First-principles data

formula & case & functional & remark & reacting H-Cl distance at the transition state [Å] & reacting Mo-O distance at the transition state [Å] & reacting O-H distance at the transition state [Å] & reacting Mo-Cl distance at the transition state [Å] \\
\hline
amorphous SiO$_{2}$ with 4.1 OH/nm² & reaction O-H* + MoO2Cl2 → O-MoO2Cl* + HCl at a full inhibitor layer of phenol (bound by phenol + OH* → C6H5O* + H2O; 4.1 per nm²), less one molecule per cell,, 1.45 nm² cell & r²SCAN+rVV10 & one patch of a glass that a learned potential made; the slab has a lower form & 1.38 & 2.06 & 1.48 & 2.66 \\